With r2SCAN with a full core hole, we obtain for an O atom (neighbours Zn at 1.85 Å (which has 4 O), In at 2.01 Å (5 O), In at 2.08 Å (5 O)) in InGaZnO4 (amorphous) (no defects, quench #4, broadening = 1 eV, energy calibrated to expt. ZnO peak) (remark: such values missed their lab check; a learned potential made the glass) an O K-edge absorption onset at a cross section of 0.25 Mb of 531.55 eV, a centroid energy of the O K-edge absorption spectrum between 528 and 548 eV of 538.83 eV, an O K-edge NEXAFS peak position (1st of 3) of 534.5 eV, an absorption peak position E_peak at the O K edge (peak 2 of 3) of 537.7 eV and an O K-edge absorption peak energy (3rd of 3 peaks) of 541.8 eV.